First-principles data

Formula & Space group & Case & Method & Mean outward relaxation of the nearest neighbours around the defect [Å] & Maximum host-atom displacement Δr$_{max}$ [Å] \\
\hline
Sc3In3Al2N8 & P3m1 & neutral In-on-Al antisite (site 2 of 2), 32-atom cell & DFT (r2SCAN) & 0.198 & 0.202 \\
Co$_{4}$PdNi & P$\bar{6}$m2 & neutral Pd vacancy defect (Vac$_{Pd}$), 54-atom supercell & DFT (PBEsol) & -0.044 & 0.059 \\
Ga$_{8}$TeSe$_{5}$S$_{2}$ & P1 & neutral Ga vacancy defect (Vac$_{Ga}$) (site 3 of 8), 32-atom supercell & r²SCAN+D3(BJ) & -0.228 & 1.354 \\
hexagonal BaFeO$_{3}$ & - & neutral Fe vacancy defect (Vac$_{Fe}$) (site 1 of 2), 30-atom supercell & DFT (r2SCAN) & 0.149 & 0.165 \\
Sn$_{2}$SSe & R3m & neutral S on the Sn site (S$_{Sn}$) (next to 3 S), 28-atom supercell & rVV10 & 0.258 & 0.445 \\
WTi5C4Si2 & P3m1 & neutral Si vacancy (next to 3 Ti and 3 W), 48-atom cell & DFT (r2SCAN) & 0.025 & 0.101 \\
InGa$_{5}$PAs$_{5}$ & Pm & neutral Ga vacancy defect (Vac$_{Ga}$) (site 3 of 5), 24-atom supercell & DFT (r2SCAN) & -0.098 & 0.194 \\
Y$_{3}$Ru$_{2}$Al$_{9}$ & Immm & neutral Al on the Y site (Al$_{Y}$) (17-fold site), 28-atom supercell & DFT (r2SCAN) & -0.023 & 0.094 \\